crystal  system  method  remark  isotropic ²⁷Al hyperfine coupling a [MHz]  axial ²⁷Al hyperfine coupling b (A∥ = a + 2b) [MHz]
AlN (aluminium nitride)  substitutional Hg on the Al site ($\mathrm{Hg_{Al}}$), charge 0, spin 1/2, about C3v symmetry, nucleus: Al with 4 N at 1.87 to 1.89 Å, 1.89 Å from the atom with the most spin, mean of 3 alike  PBEsol on HSE06 geometries  the isotropic part lacks core polarization  -14.1  0.43